[PET-MAD-S 1.6 (machine-learned potential)] SnSi5C6 [Pm]: bulk modulus = 197 GPa
[SevenNet-0 (machine-learned potential)] Sn₄As₃P [Pm3̄m]: bulk modulus = 46 GPa
[PBEsol] Mg₈S₆TeSe [Pm]: bulk modulus = 52 GPa
[MACE-MPA-0 (machine-learned potential)] RbCsH₂ [R3̄m]: bulk modulus = 15 GPa